First-principles data

The reaction Hf-N + NH3 → Hf-NH2 + H-N of one molecule with one Hf-N bond in non-crystalline Hf₂Si₂O₅N₂ (at one 2.01 Å bond picked for a low transition state and for a low product, with the attacked Hf bonded to 4 O and 2 N, and the leaving N to 2 Si and 1 Hf at angles of 121° and 138° to the bond) was studied in PBE0-D3(BJ) on r²SCAN+rVV10 geometries (remark: a learned potential made the glass), where its calculated Γ-point band gap of the cell before the molecule is introduced equals 4.85 eV and its calculated Γ-point band gap of the supercell in the pre-reaction complex equals 4.95 eV.
Within PBE0-D3(BJ) on r²SCAN+rVV10 geometries, the reaction Si-O + HF → Si-F + H-O of one molecule with one Si-O bond in non-crystalline SiO₂ (at one Si–O–Si linkage of 157°, 1.65 Å breaking bond selected for a low-energy final state, target Si bonded to 4 O, leaving O to 2 Si) (remark: a learned potential made the glass) is found to have a calculated Γ-point band gap of the cell before the molecule is introduced of 8.25 eV, a calculated Γ-point band gap of the supercell in the pre-reaction complex of 8.23 eV, a calculated Γ-point band gap of the cell at the transition state of 8.27 eV and a calculated zone-center band gap of the reacted supercell of 8.29 eV.
The reaction Si-N + HF → Si-F + H-N of one molecule with one Si-N bond in hydrogenated amorphous silicon nitride (SiN:H) with 20% H (modelled as Si44N62H26) (at one 1.86 Å bond picked for a low product, with the attacked Si bonded to 4 N, and the leaving N to 3 Si at angles of 120° and 128° to the bond) was studied in PBE0-D3(BJ) on r²SCAN+rVV10 geometries (remark: the glass is a bond-switching model), where its calculated Γ-point band gap of the cell before the molecule is introduced equals 5.71 eV, its calculated Γ-point band gap of the supercell in the pre-reaction complex equals 5.77 eV, its calculated Γ-point band gap of the cell at the transition state equals 5.66 eV and its calculated zone-center band gap of the reacted supercell equals 5.85 eV.
Within PBE0-D3(BJ) on r²SCAN+rVV10 geometries, the reaction Si-N + H2S → Si-SH + H-N of one molecule with one Si-N bond in hydrogenated amorphous silicon carbonitride (SiCN:H) with 39% H (modelled as Si36N22C28H54) (at one 1.77 Å bond picked for a low transition state, with the attacked Si bonded to 2 N and 2 C, and the leaving N to 1 H and 2 Si at angles of 116° and 118° to the bond) (remark: the glass is a bond-switching model; the attacked bond doesn't fully break) is found to have a calculated zone-center band gap of the reacted supercell of 5.53 eV.
The reaction Si-O + HF → Si-F + H-O of one molecule with one Si-O bond in a-SiOCN (11 at.% H, Si₄₀O₄₀N₁₈C₁₀H₁₄ supercell) (one typical bond, r = 1.62 Å, θ(Si–O–Si) = 120°, nearest neighbors of attacked Si: 3 O and 1 N, of leaving O: 2 Si) was studied in PBE0-D3(BJ) on r²SCAN+rVV10 geometries (remark: the glass is a bond-switching model), where its calculated Γ-point band gap of the cell before the molecule is introduced equals 6.67 eV and its calculated Γ-point band gap of the supercell in the pre-reaction complex equals 6.66 eV.
The reaction Si-O + HBr → Si-Br + H-O of one molecule with one Si-O bond in porous OSG (SiCOH) with CH3/Si = 2/3 (Si₂₇C₁₈O₄₅H₅₄ cell) (for one representative 1.61 Å Si–O bond, attacked Si coordinated by 4 O, leaving O by 2 Si, Si–O–Si angle 143°) was studied in PBE0-D3(BJ) on r²SCAN+rVV10 geometries (remark: the glass is a bond-switching model; the highest of 2 saddles), where its calculated Γ-point band gap of the cell at the transition state equals 5.67 eV.
The reaction Si-Si + H2 → Si-H + H-Si of one molecule with one Si-Si bond in hydrogenated amorphous silicon, with 10% H (modelled as H12Si108) (at one 2.34 Å bond picked for a low transition state, with the attacked Si bonded to 4 Si, and the leaving Si to 4 Si at angles of 93°, 104° and 139° to the bond) was studied in PBE0-D3(BJ) on r²SCAN+rVV10 geometries (remark: a learned potential made the glass; the highest of 3 saddles), where its calculated Γ-point band gap of the cell at the transition state equals 1.79 eV.
Within PBE0-D3(BJ) on r²SCAN+rVV10 geometries, the reaction B-C + NH3 → B-NH2 + H-C of one molecule with one B-C bond in amorphous SiBCN with 8% H (modelled as Si28B24N54C8H10) (at one 1.55 Å bond picked as typical, with the attacked B bonded to 2 N and 1 C, and the leaving C to 2 B and 2 Si at angles of 99°, 111° and 118° to the bond) (remark: the glass is a bond-switching model; this glass's gap and easiest reactions may be those of defects) is found to have a calculated Γ-point band gap of the cell before the molecule is introduced of 4.09 eV, a calculated Γ-point band gap of the supercell in the pre-reaction complex of 4.00 eV, a calculated Γ-point band gap of the cell at the transition state of 4.07 eV and a calculated zone-center band gap of the reacted supercell of 4.08 eV.